First-principles data

r²SCAN+rVV10 gives the reaction O-SiCl3* + H2O + pyridine → O-SiCl2(OH)* + pyridine·HCl (co-reactant's ligand exchange; following O-H* + SiCl4 → O-SiCl3* + HCl; the grafted Si is bonded to one O of the surface) on (101) surface of α-cristobalite SiO₂ with 4.9 Q³ silanols per nm² (A_cell = 1.63 nm²) an ε_HOMO of the starting slab relative to the vacuum level of -8.24 eV, a vacuum-aligned lowest empty level of the slab before the surface reaction of -1.61 eV, a slab HOMO energy vs. vacuum after reaction (any gas-phase product removed) of -7.78 eV and a lowest unoccupied energy level of the product slab with respect to vacuum, without any gaseous by-product of -1.25 eV. DFT-HSE06 predicts that Ga on Ge's site next to In on Ge's site in diamond-cubic Ge [Fd-3m] (net spin 1 μB at charge -1 and 0 μB at charge -2) (remark: the pair isn't bound at some charges) has a ΔQ in the one-dimensional configuration coordinate diagram (-1/-2) of 2.17 amu^½ Å and a largest atomic displacement between the -1 and -2 charge states of 0.09 angstrom. HSE06 on HSE06+D3(BJ) geometries gives an added F atom (bonded to 1 H at 1.08 Å; 1.3 Å into the amorphous SiO2 from the interface) at an S vacancy with added 2 F (charge -1; spin moment 1 μB; 0.7 Å into the monolayer MoS2 from the interface) in a stack of amorphous SiO2 on monolayer MoS2 (remark: one small model of the interface; includes a wider rearrangement of the stack; atoms move off their sites) a F IAO charge (ground state) of -0.57 e. r²SCAN on HSE06 geometries predicts that vanadium (V, which isn't a vacancy) on Al's site in α-Al2O3 [R-3c] (charge +1, spin 1/2, about C1 symmetry, nucleus: Al with 6 O at 1.83 to 2.00 Å, 2.83 Å from the atom with the most spin) (remark: the isotropic part lacks core polarization) has an isotropic ²⁷Al HFCC of 14.5 MHz and an axial part b of the aluminum-27 hyperfine interaction (A∥ = A_iso + 2b) of 1.13 MHz. LAK on r²SCAN geometries predicts that a Zn atom (bonded to 4 O; to 5 O without the defect; 2.38 Å from the defect) at an O vacancy with one H 3.5 Å away (charge -1; as H on metal; the missing O was bonded to 3 In and 1 Zn; the metals nearest to the vacant site are Zn at 1.5 Å, Zn at 1.7 Å, Zn at 1.8 Å, Zn at 2.4 Å and Zn at 3.2 Å) in amorphous InGaZnO4 (remark: such values missed their lab check; a learned potential made the glass; metals trap two of the electrons, and in HSE06 such forms are almost never as stable as charge +1; includes a lasting rearrangement of the glass) has a QCC C_Q for Zn-67 of 27.3 MHz. PBE0-D3(BJ)//ωB97X-D3(BJ) gives the gas-phase dissociative ionization e⁻ + Fe(CO)4(NMe3) → Fe(CO)3(NMe3)⁺ + CO + 2 e⁻ (remark: not checked against measurements; the double hybrid and the other functionals disagree; a ground state's spin is unsure) a reaction threshold energy from thermochemistry at 0 K of 7.39 eV. DFT-r2SCAN gives the 36 In atoms in amorphous phase of In-Ga-Zn-O with 3:2:1 cation stoichiometry (defect-free quenched configuration #3) (remark: not checked against measurements; a learned potential made the glass) a SD over atoms of the In 1s chemical shift (initial state) of 0.26 eV, a lowest initial-state In 1s BE shift relative to the site average of -0.57 eV and a max. initial-state In 1s BE shift (vs. the mean of these In atoms) of 0.59 eV. HSE06 on r²SCAN geometries gives a Zn atom (with a share of the trapped electrons; neighbours O at 1.99, 2.03 and 2.07 Å; nearest metal Ga at 2.49 Å; 1.48 Å from the defect) at an O vacancy with one H 3.6 Å away (charge -1; as H on metal; the missing O was bonded to 3 In and 1 Ga; the metals nearest to the vacant site are Zn at 1.5 Å, Ga at 1.6 Å, In at 2.5 Å, Zn at 2.8 Å and Zn at 3.5 Å) in amorphous In-Ga-Zn oxide (In:Ga:Zn = 3:1:2) (remark: such values missed their lab check; a learned potential made the glass; it may ionize in a larger cell; metals trap two of the electrons, and in HSE06 such forms are almost never as stable as charge +1) a QCC C_Q for Zn-67 of -13.7 MHz and a ηQ of 0.34. r²SCAN+rVV10 predicts that SiHCl₃ on clean Al(111) (molecularly adsorbed at 0.91 per nm²) (remark: partly dissociated, with a bond stretched by over 18%; at best metastable, as a reacted form is lower in r2SCAN+rVV10) has a distortion energy of the surface on adsorption of 0.17 eV, a molecular deformation energy on adsorption of 4.17 eV, an interaction energy of the deformed adsorbate and surface of -5.03 eV, a non-local van der Waals contribution to the adsorption energy of -0.33 eV, a ΔZPE of adsorption of -0.03 eV and a maximum adsorbate vibrational wavenumber (harmonic approximation) of 2190 cm^-1. DFT-r2SCAN predicts that N_O in the TiN(001)–m-HfO₂(010)–TiN(001) capacitor stack with 7.5 surplus O per nm² (within the monoclinic HfO₂ layer, d = 7.4 Å from the electrode's outermost plane, interface 1, 3 Hf neighbours, 9.4×10¹³ cm^-2) (remark: one site in one model) has a charge state adopted at the electrode's Fermi energy of -1 e, a defect-to-electrode electron transfer (Bader charge analysis) of -0.33, a Bader charge of the N atom of -1.67 e and a distance from the N atom to its nearest bonded neighbour, Hf of 1.990 angstrom. BEEF-vdW on rev-vdW-DF2 geometries predicts that an ordered monolayer of the silanetriol C6H7F9O3Si (O-H* + R-Si(OH)3 → O-Si(OH)2R* + H2O, R = 1H,1H,2H,2H-perfluorohexyl) on fully OH-capped 4H-SiC(0001) surface, one OH per topmost Si (coverage 3.49 molecules nm⁻², 2 per surface cell) (remark: not checked against measurements; on the hexagonally stacked one of this polytype's two terraces; the silanes aren't cross-linked) has an energy change per molecule on reaction of the gas with the uncoated surface (negative if energy is released) of -0.61 eV. HSE06 (relaxed in HSE06) + transition-state theory with r²SCAN prefactors predicts that hydrogen interstitial (H_i) in a-In-Sn-Zn-O with In:Sn:Zn = 1:1:1 (S2 (150-atom structural model)) (remark: a learned potential made the glass; the activation energy is too high, to judge by measurements on In-Ga-Zn oxides) has an Ea(D) of the defect (q = +1, 100–400 °C) of 1.28 eV and a common logarithm of the pre-exponential diffusion constant D₀ in cm² s⁻¹, charge state +1, 100 to 400 °C of -2.5. harmonic transition-state theory on r²SCAN+rVV10//rev-vdW-DF2 predicts that the H₂O₂* → OOH* + H* step on rhodium(111) carrying 2.5 preadsorbed N,N'-dimethylacetamidinate (Me-amd) ligands per nm² (1.57 nm² cell, Me-amd: N,N'-dimethylacetamidinate) (remark: the same calculation in rev-vdW-DF2 missed its lab check on clean surfaces' barriers; the slab's lower magnetic state isn't used; may be too fast, as any rise to the separated fragments isn't counted; a reactant or product has no intact minimum) has a base-10 logarithm of the forward reaction rate constant in s⁻¹ at 200 °C of 8.7, a base-10 logarithm of the forward reaction rate constant in s⁻¹ at 300 °C of 9.2 and a base-10 logarithm of the forward reaction rate constant in s⁻¹ at 400 °C of 9.7. DFT-r2SCAN predicts that N on O's site next to a vacancy of O in rhombohedral LaAlO3 [R-3c] (in its lowest form at each charge) (remark: rough, as the host's stress is far from linear; not checked against measurements) has a lowest principal value of the force dipole tensor at defect charge q = +1, Fermi level at the top of the valence band (positive when it dilates the crystal) of -3.0 eV, an intermediate principal double-force moment of the defect (elastic dipole, positive = expansive), charge +1, Fermi level at the top of the valence band of 3.7 eV and a largest eigenvalue of the defect force-dipole tensor at charge +1, with the Fermi level at the valence band edge (positive when the defect expands the lattice) of 4.9 eV. binary-encounter-Bethe (BEB) theory on G0W0 levels//ωB97X-D3(BJ) gives gaseous SnCl3(NHMe) (name: trichloro(methylamido)tin) (remark: not checked against measurements) an electron energy at the peak of the ionisation cross section of 70 eV. r²SCAN+rVV10 predicts that the etch step (*Si)2(*SiH)SiH + H2O2(g) → (*Si)2SiH(OH) + *SiH(OH) (H2O2 breaking the Si-Si dimer bond; biaxially strained by -2%) on H/Si(100)-(2×1) with H-Si-Si-H dimers (A_cell = 1.14 nm²) (remark: not checked against measurements) has a pre-reaction adsorption energy (negative = favorable) of -0.26 eV and a ΔE_rxn from isolated reactants to product of -5.24 eV. r²SCAN+rVV10 gives the band of the symmetric N-H stretch of weakly hydrogen-bonded NH2 bonded to Hf and Si (2 modes per cell) at the reacting site after the step N-H* + N-Hf(NH2)3* → (N)2Hf(NH2)2* + NH3 (earlier: HfCl4 binds at N-H and loses Cl as HCl, then NH3 replaces the grafted group's Cl with NH2, releasing HCl (three times)) on (0001)-oriented β-Si₃N₄ with 6.0 NH₂ and 6.0 NH surface species per nm² (1.5 nm² per periodic cell) (remark: not checked against measurements; the product may have lower forms) an IIR per cell (E ⊥ surface) of 2.3 km/mol. r²SCAN+rVV10 with HSE06 band edges gives a Ni substitutional on Ge in Ge₄SeS₃ [#2] (ordered-alloy cell, site 2i, S coordination number 3, mean interatomic distance to these S atoms 2.44 Å) (remark: this method missed its lab check) a highest thermodynamically stable charge state of 0.00 e and a lowest stable defect charge state of -2 e. r²SCAN ΔSCF on r²SCAN+rVV10 geometries gives a Ti atom (bonded to 4 O, and to 2 Mo of the surface) of intact adsorbed Ti(OMe)4 on bare Mo(110) (coverage 0.89 per nm²) (remark: its lab check passed, but had no case like this; its calibration, in a metal, may not carry over; less sure for a transition metal in a compound) an EB(Ti 2p3/2) (EF = 0, calibrated to one experimental line) of 454.58 eV. ωB97X-D3(BJ) predicts that the gas-phase oxidative addition Ru(tmm)(CO)2 + Cl2 → Ru(tmm)Cl2(CO)2 (tmm: trimethylenemethane) (remark: a species has a lower, rearranged form) has an entropy of reaction at 298 K and 1 bar of -153.7 J/(mol K) and a ZPE contribution to the enthalpy of reaction of 6.0 kJ/mol. RPBE//rev-vdW-DF2 gives the reaction Cu(P(CH3)3)(acac)* → Cu(P(CH3)3)* + acac* on Al-terminated θ-CuAl2(001) precovered with 10.9 Al per nm² (1.83 nm² cell, acac: acetylacetonate) (remark: the saddle has no imaginary mode on a rigid slab; an earlier saddle may be higher) an apparent activation barrier, referenced to the gas-phase reactant of -0.97 eV. PBEsol on r²SCAN geometries predicts that an B atom occupying an Ti site in amorphous Ti₃₈B₂₅N₃₇ (average over sites) (remark: not checked against measurements; a learned potential made the glass) has a substitution energy relative to bulk B and bulk Ti of 3.23 eV. PBE0-D3(BJ) on r²SCAN+rVV10 geometries predicts that the reaction Si-O + HF → Si-F + H-O of one molecule with one Si-O bond in Y₂Si₂O₇ glass (attack on Si bonded to 4 O, cleaving one typical 1.64 Å bond to O that bridges 2 Si at 134°) (remark: a learned potential made the glass; leaves out any barrier to the bond's final parting) has a theoretical Γ-point band gap of the cell at the transition state of 6.86 eV. RPBE at r²SCAN's lattice predicts that O on N's site next to interstitial H in BN [F-43m] (charge 0, C3v symmetry) has a H–B bond length at the defect of 1.131 angstrom and an average O–B bond length over 3 bonds to the defect O of 1.552 angstrom. DFT-r2SCAN gives a N interstitial defect in cubic diamond (C) (charge 0, C2v symmetry, local vibrational mode: the highest of 2, mainly a stretch of C-N) a harmonic frequency of 1879 cm^-1, a harmonic vibrational frequency with the defect's ¹⁴N replaced by ¹⁵N of 1850 cm^-1 and a harmonic wavenumber for ¹²C → ¹³C isotopic substitution at a site 1.27 Å from the N atom of the defect of 1841 cm^-1. HSE06 (partly with r²SCAN force constants) + T-matrix and Boltzmann transport gives a Ni substitutional on Ga in alpha-Ga₂O₃ [#167] (1 × 10^20 defects per cm^3, each with charge -1 and 2 unpaired electrons, no scattering by free carriers, mean over crystal directions) (remark: the same calculation in r2SCAN missed its lab check on dopants that give free carriers; the defect's scattering is probably a little low; leaves out scattering by the defect's spin or reorientation) a 200 K lattice thermal conductivity of 24.4 W/m-K, a 400 K lattice thermal conductivity of 10.4 W/m-K and a 600 K lattice thermal conductivity of 6.84 W/m-K. DFT-r2SCAN gives an In atom (bonded to 6 O; 2.58 Å from the defect) at interstitial H (charge -1; as a hydroxyl; nearest metals Ga at 2.4 Å, In at 2.5 Å, In at 2.6 Å, In at 2.6 Å and In at 2.9 Å) in amorphous In-Ga oxide (In:Ga = 2:1) (remark: such values missed their lab check, which had only other elements; a learned potential made the glass; it may ionize in a larger cell; metals trap two of the electrons, and in HSE06 such forms are almost never as stable as charge +1) a ¹¹⁵In quadrupolar coupling constant C_Q of 129 MHz and a ηQ of 0.56. HSE06-D3(BJ)//r²SCAN+rVV10 gives the ligand transfer F* + Al(C2H5)3 → C2H5* + AlF(C2H5)2, which hands C2H5 to a top Al atom (originally bonded to 6 F) on alpha-AlF₃ (01-12), 6-fold coordinated site (1.92 nm² slab cell) (remark: not checked against measurements) a ΔE of the deepest bound state found vs. the separated reactants of -2.06 eV. ωB97M-V/C-PCM//B3LYP-D4 gives aqueous Si-N acid hydrolysis of SiF₃-N(SiH₃)₂ (SiN cluster model) with H₃O⁺ (cluster-continuum, 1 added explicit waters, etchant at 1 M, addition–elimination via an adduct) (remark: this method missed its lab check; with so few waters the separated reactants lie too high, so the etchant seems too reactive) a relative Gibbs energy of the post-reaction complex (25 °C, separated reactants as zero) of -19.3 kJ/mol. DFT-PBEsol gives Cl substituting for Co at the coincidence interface of Si-terminated CoSi₂(111) with Ta-terminated WC-type TaN(0001) (A = 0.86 nm² per solute, coincidence lattice of 7:12 surface meshes, azimuthal rotation 10.9°, TaN strained by -2.2% and -2.2%) (remark: not checked against measurements; an idealized interface, with no sites tried inside the TaN; the solute relaxes over 1 Å off that site) a segregation energy at the most stable site, relative to a substitutional site in bulk CoSi₂ (negative = favorable segregation) of -0.44 eV. DFT-r2SCAN gives Si-site Sb at the commensurate MoSi₂(110)/TaN(0001) heterointerface, with tetragonal MoSi₂ and N-terminated TaN of WC type (A = 0.71 nm² per solute, coincidence lattice of 4:9 surface meshes, azimuthal rotation 0.1°, TaN strained by 2.8% and 2.5%) (remark: this method missed its lab check; an idealized interface, with no sites tried inside the TaN; the host has moments that may be an artifact; the fracture surfaces are metastable) a free-surface minus interface segregation energy per solute atom (Rice-Wang, negative = embrittling), with the solute on the MoSi₂ fracture surface of -1.70 eV and a shift in the work of separation per unit interface area due to segregation, for cleavage leaving the solute on MoSi₂ of -0.38 J m⁻². HSE06 on r²SCAN geometries predicts that an O atom (bonded to 3 Ga; 3.67 Å from the defect) at an O vacancy holding one H (charge +1; as H on metal; the missing O was bonded to 1 In, 1 Ga and 2 Zn; nearest metals Zn at 1.9 Å, Zn at 1.9 Å, In at 2.2 Å, Ga at 2.5 Å and Ga at 3.6 Å) in amorphous phase of In-Ga-Zn-O with 1:4:1 cation stoichiometry (remark: such values missed their lab check; a learned potential made the glass) has a ¹⁷O C_Q of 5.90 MHz.